Computed values

1. ordered MgSnAs₀.₅P₁.₅ in C2, hole carriers: r2SCAN+SOC Seebeck coefficient at 600 K (doping 1e+18 per cm³) 638 μV/K, Seebeck coefficient at 600 K (doping 1e+19 per cm³) 442 μV/K, Seebeck coefficient at 600 K (doping 1e+20 per cm³) 259 μV/K, Seebeck coefficient at 600 K (doping 1e+21 per cm³) 114 μV/K
2. CuAu-ordered GaSb₀.₅As₀.₅ in P-4m2, hole carriers: r2SCAN+SOC (remark: The undoped crystal's own electrons and holes change the coefficient by 10 μV/K or more up to 10¹⁹ per cm³ at 600 K and up to 10¹⁹ at 900 K, and the second set's often at heavier doping and lower temperature too. Those values, of which some even have their sign reversed, hang on the gap, and on giving electrons and holes the same relaxation time. r2SCAN usually makes a gap too narrow. HSE06 gives these bands a gap of 0.47 eV) Seebeck coefficient at 600 K (doping 1e+18 per cm³) -29 μV/K, Seebeck coefficient at 600 K (doping 1e+19 per cm³) 268 μV/K, Seebeck coefficient at 600 K (doping 1e+20 per cm³) 144 μV/K
3. CdS in P6₃mc, electrons in the conduction band: r2SCAN+SOC Seebeck coefficient at 600 K (doping 1e+18 per cm³) -353 μV/K, Seebeck coefficient at 600 K (doping 1e+19 per cm³) -169 μV/K, Seebeck coefficient at 600 K (doping 1e+20 per cm³) -56 μV/K
4. hexagonal DyH₃, hole carriers: hybrid DFT (HSE06) Seebeck coefficient at 600 K (doping 1e+18 per cm³) 113 μV/K, Seebeck coefficient at 600 K (doping 1e+19 per cm³) 229 μV/K, Seebeck coefficient at 600 K (doping 1e+20 per cm³) 89 μV/K
5. RbAsF₆ in R-3, electrons in the conduction band: r2SCAN+SOC Seebeck coefficient at 600 K (doping 1e+18 per cm³) -568 μV/K, Seebeck coefficient at 600 K (doping 1e+19 per cm³) -371 μV/K, Seebeck coefficient at 600 K (doping 1e+20 per cm³) -184 μV/K, Seebeck coefficient at 600 K (doping 1e+21 per cm³) -54 μV/K
6. Tl₄V₂O₇ in P-3m1, electrons in the conduction band: r2SCAN+SOC Seebeck coefficient at 600 K (doping 1e+18 per cm³) -632 μV/K, Seebeck coefficient at 600 K (doping 1e+19 per cm³) -434 μV/K, Seebeck coefficient at 600 K (doping 1e+20 per cm³) -239 μV/K, Seebeck coefficient at 600 K (doping 1e+21 per cm³) -83 μV/K
7. ZnMoTeO₆ in P2₁2₁2, hole carriers: HSE06+SOC Seebeck coefficient at 600 K (doping 1e+18 per cm³) 824 μV/K, Seebeck coefficient at 600 K (doping 1e+19 per cm³) 626 μV/K, Seebeck coefficient at 600 K (doping 1e+20 per cm³) 428 μV/K, Seebeck coefficient at 600 K (doping 1e+21 per cm³) 230 μV/K
8. YCl₃ in C2/m, hole carriers: r2SCAN+SOC Seebeck coefficient at 600 K (doping 1e+18 per cm³) 719 μV/K, Seebeck coefficient at 600 K (doping 1e+19 per cm³) 521 μV/K, Seebeck coefficient at 600 K (doping 1e+20 per cm³) 325 μV/K, Seebeck coefficient at 600 K (doping 1e+21 per cm³) 145 μV/K
9. Te4O9 in R-3, holes: HSE06+SOC Seebeck coefficient at 600 K (doping 1e+18 per cm³) 761 μV/K, Seebeck coefficient at 600 K (doping 1e+19 per cm³) 563 μV/K, Seebeck coefficient at 600 K (doping 1e+20 per cm³) 365 μV/K, Seebeck coefficient at 600 K (doping 1e+21 per cm³) 170 μV/K
10. AlSnSe2 in I4/mcm, electrons: HSE06+SOC Seebeck coefficient at 600 K (doping 1e+18 per cm³) -4 μV/K, Seebeck coefficient at 600 K (doping 1e+19 per cm³) -4 μV/K, Seebeck coefficient at 600 K (doping 1e+20 per cm³) -3 μV/K, Seebeck coefficient at 600 K (doping 1e+21 per cm³) -1 μV/K
11. Rb₂NaBiF₆ in Fm-3m, hole carriers: HSE06+SOC (remark: The holes are so heavy that they may hop rather than move in bands, which the calculation assumes) Seebeck coefficient at 600 K (doping 1e+18 per cm³) 831 μV/K, Seebeck coefficient at 600 K (doping 1e+19 per cm³) 632 μV/K, Seebeck coefficient at 600 K (doping 1e+20 per cm³) 434 μV/K, Seebeck coefficient at 600 K (doping 1e+21 per cm³) 231 μV/K
12. W2MoSe4S2 in P3m1, electrons: r2SCAN+SOC (remark: The undoped crystal's own electrons and holes change the coefficient by 10 μV/K or more up to 10¹⁸ per cm³ at 600 K and up to 10¹⁹ at 900 K, and the second set's often at heavier doping and lower temperature too. Those values hang on the gap, and on giving electrons and holes the same relaxation time. r2SCAN usually makes a gap too narrow. HSE06 gives these bands a gap of 0.84 eV) Seebeck coefficient at 600 K (doping 1e+18 per cm³) -511 μV/K, Seebeck coefficient at 600 K (doping 1e+19 per cm³) -329 μV/K, Seebeck coefficient at 600 K (doping 1e+20 per cm³) -137 μV/K, Seebeck coefficient at 600 K (doping 1e+21 per cm³) -64 μV/K
13. AlPSe₂S₂ in P222, hole carriers: HSE06+SOC Seebeck coefficient at 600 K (doping 1e+18 per cm³) 643 μV/K, Seebeck coefficient at 600 K (doping 1e+19 per cm³) 445 μV/K, Seebeck coefficient at 600 K (doping 1e+20 per cm³) 251 μV/K, Seebeck coefficient at 600 K (doping 1e+21 per cm³) 77 μV/K
14. HgIn₄As₄Se in R3m, hole carriers: r2SCAN+SOC (remark: The undoped crystal's own electrons and holes change the coefficient by 10 μV/K or more up to 10¹⁹ per cm³ at 300 K, up to 10¹⁹ at 600 K and up to 10²⁰ at 900 K, and the second set's often at heavier doping and lower temperature too. Those values, of which some even have their sign reversed, hang on the gap, and on giving electrons and holes the same relaxation time. r2SCAN usually makes a gap too narrow. HSE06 gives these bands a gap of 0.21 eV) Seebeck coefficient at 600 K (doping 1e+18 per cm³) -67 μV/K, Seebeck coefficient at 600 K (doping 1e+19 per cm³) 94 μV/K, Seebeck coefficient at 600 K (doping 1e+20 per cm³) 163 μV/K, Seebeck coefficient at 600 K (doping 1e+21 per cm³) 81 μV/K
15. Mg3Si9B36C in R3m, holes: r2SCAN+SOC (remark: The undoped crystal's own electrons and holes change the coefficient by 10 μV/K or more up to 10¹⁸ per cm³ at 900 K, and the second set's often at heavier doping and lower temperature too. Those values hang on the gap, and on giving electrons and holes the same relaxation time. r2SCAN usually makes a gap too narrow. HSE06 gives these bands a gap of 1.64 eV) Seebeck coefficient at 600 K (doping 1e+18 per cm³) 664 μV/K, Seebeck coefficient at 600 K (doping 1e+19 per cm³) 466 μV/K, Seebeck coefficient at 600 K (doping 1e+20 per cm³) 270 μV/K, Seebeck coefficient at 600 K (doping 1e+21 per cm³) 93 μV/K
16. ordered BeGe₀.₅Si₀.₅N₂ in I-4, electrons in the conduction band: r2SCAN+SOC Seebeck coefficient at 600 K (doping 1e+18 per cm³) -541 μV/K, Seebeck coefficient at 600 K (doping 1e+19 per cm³) -345 μV/K, Seebeck coefficient at 600 K (doping 1e+20 per cm³) -168 μV/K, Seebeck coefficient at 600 K (doping 1e+21 per cm³) -51 μV/K